DFT results

Bi2CuO4 (bismuth cuprate) in I4cm, No. 108 | DFT (r2SCAN) | upper limit of the phonon spectrum 644 1/cm | frequency of the highest longitudinal optical (LO) mode at the Γ point 644 1/cm | ⟨ωph⟩ 296 1/cm | Debye temperature from the first moment of the phonon density of states 568 K | maximum phonon gap 0 1/cm | zero-point vibrational energy (ZPVE) 55.1 meV per atom
Cl3 Fe1 Rb1 in C2/c, No. 15 | r2SCAN+U | upper limit of the phonon spectrum 290 1/cm | frequency of the highest longitudinal optical (LO) mode at the Γ point 290 1/cm | ⟨ωph⟩ 133 1/cm | Debye temperature from the first moment of the phonon density of states 254 K | maximum phonon gap 0 1/cm | zero-point vibrational energy (ZPVE) 24.7 meV per atom
Cu3NbO4 in I-42m | DFT (r2SCAN) (remark: has imaginary modes; may be too low, without LO-TO splitting) | upper limit of the phonon spectrum 703 1/cm
Fe1 Mn2 O9 Sr3 in P-3m1, No. 164 | r2SCAN+U (remark: may be too low, without LO-TO splitting) | upper limit of the phonon spectrum 713 1/cm
As2 O6 Sr1 in P-31m, No. 162 | DFT (r2SCAN) | upper limit of the phonon spectrum 779 1/cm | frequency of the highest longitudinal optical (LO) mode at the Γ point 779 1/cm | ⟨ωph⟩ 423 1/cm | Debye temperature from the first moment of the phonon density of states 811 K | maximum phonon gap 10 1/cm | zero-point vibrational energy (ZPVE) 78.6 meV per atom
Ca1 O8 Sn1 V2 in C2/m, No. 12 | DFT (r2SCAN) | upper limit of the phonon spectrum 1016 1/cm | frequency of the highest longitudinal optical (LO) mode at the Γ point 1016 1/cm | ⟨ωph⟩ 400 1/cm | Debye temperature from the first moment of the phonon density of states 767 K | maximum phonon gap 177 1/cm | zero-point vibrational energy (ZPVE) 74.4 meV per atom
Bi2 O2 Sr5 in P4/mmm, No. 123 | r2SCAN+rVV10 | upper limit of the phonon spectrum 398 1/cm | ⟨ωph⟩ 145 1/cm | Debye temperature from the first moment of the phonon density of states 277 K | maximum phonon gap 17 1/cm | zero-point vibrational energy (ZPVE) 26.9 meV per atom | mass-specific isochoric heat capacity at 298 K 0.239 kJ/(kg K)
Ba3 O9 Sb2 Zn1 in P-3m1, No. 164 | DFT (r2SCAN) | upper limit of the phonon spectrum 726 1/cm | ⟨ωph⟩ 291 1/cm | Debye temperature from the first moment of the phonon density of states 559 K | maximum phonon gap 44 1/cm | zero-point vibrational energy (ZPVE) 54.2 meV per atom | mass-specific isochoric heat capacity at 298 K 0.357 kJ/(kg K)
FePO4 (ferric orthophosphate) in Cmcm, No. 63 | r2SCAN+U | upper limit of the phonon spectrum 1170 1/cm | frequency of the highest longitudinal optical (LO) mode at the Γ point 1167 1/cm | ⟨ωph⟩ 493 1/cm | Debye temperature from the first moment of the phonon density of states 947 K | maximum phonon gap 217 1/cm | zero-point vibrational energy (ZPVE) 91.8 meV per atom
PrBr3 in P63/m | r2SCAN+rVV10 | upper limit of the phonon spectrum 190 1/cm | frequency of the highest longitudinal optical (LO) mode at the Γ point 190 1/cm | ⟨ωph⟩ 113 1/cm | Debye temperature from the first moment of the phonon density of states 216 K | maximum phonon gap 0 1/cm | zero-point vibrational energy (ZPVE) 21.0 meV per atom
Fe3 H6 Na1 O14 S2 in C2, No. 5 | r2SCAN+U | upper limit of the phonon spectrum 3604 1/cm | frequency of the highest longitudinal optical (LO) mode at the Γ point 3599 1/cm | ⟨ωph⟩ 727 1/cm | Debye temperature from the first moment of the phonon density of states 1394 K | maximum phonon gap 2300 1/cm | zero-point vibrational energy (ZPVE) 135.2 meV per atom
Cu1 O2 Se2 Sr2 Zn1 in P3m1, No. 156 | DFT (r2SCAN) | upper limit of the phonon spectrum 573 1/cm | ⟨ωph⟩ 195 1/cm | Debye temperature from the first moment of the phonon density of states 374 K | maximum phonon gap 103 1/cm | zero-point vibrational energy (ZPVE) 36.3 meV per atom | mass-specific isochoric heat capacity at 298 K 0.367 kJ/(kg K)